Simulation summary

DFT (r2SCAN) run on Ca3LaMg8 (space group R3m) finished: electrons per atom (filled shells, La 5d) = 3.1, band centre from the Fermi level (filled shells, La 5d) = -1.08 eV, electrons per atom (filled shells, La 4f) = 0.1, band centre from the Fermi level (filled shells, La 4f) = -0.60 eV